Calculated properties

Within PBE, the point defect V_Si^× (site 3 of 11) in GeSi11 in #156 (48-atom cell, Si-rich) (remark: doubtful: it includes the strain energy of another functional's geometry) is found to have a defect formation energy of 3.21 eV. Within PBE, europous oxide in #225 (remark: doubtful) is found to have a mean density of states in a window of roughly ±0.4 eV centred on E_F of 0.791 states/eV per atom and a spin polarization ratio near the Fermi energy of 82.94 %. Hg substituting for In in InBi in F-43m (1 in 16) was studied in r2SCAN, where its mean density of states in a window of roughly ±0.4 eV centred on E_F equals 0.211 states/eV per atom. Within PBEsol, the (111) surface of Cu3Ni in Pm-3m (4.1 Å film) (remark: doubtful) is found to have a mean density of states in a window of roughly ±0.2 eV centred on E_F of 0.670 states/eV per atom. The point defect V_Ga^× (site 3 of 3) in In2Ga3AlP6 in #1 (24-atom cell) was studied in PBE, where its mean outward relaxation of the nearest neighbours around the defect equals -0.130 angstrom and its maximum host-atom displacement equals 0.257 angstrom. The (010) surface of CdZnSSe in Pmc21 (7.0 Å film) was studied in r2SCAN, where its surface energy per unit area equals 0.41 J m-2. F substituting for O (next to 2 Zr) in La4HfZr3O14 in R-3m (1 in 28) was studied in PBEsol, where its total magnetic moment per cell equals 1 μ_B and its max. atomic spin moment m_s equals 0.216 μ_B. Within WC, a sheet of Bi2Sb2Se3Te3 (remark: doubtful) is found to have an E_vac − E_CBM of 4.80 eV.